DFT results

[DFT-HSE06] strontium tantalum oxide Sr3Ta2O8 [I41/a]: atomic volume = 14 Å³/atom